DFT results

The reaction Ge2H6(g) → GeH3* + GeH3* (dissociative adsorption; the two halves go to facing atoms of two dimer rows) at whichever two nearby dimer atoms give the lowest path (bare Si and bare Si) on clean Si(001)-2×1, calculated in a cell of four dimers (1.18 nm² slab cell) was studied in r2SCAN+rVV10 (remark: a state with two lone dangling bonds may have a lower, spin-polarized form; its electronic state is in doubt), where its smaller of the two new germanium–silicon bond lengths in the product structure equals 2.38 Å and its newly formed Ge-Si bond length in the product (longer of two) equals 2.38 Å.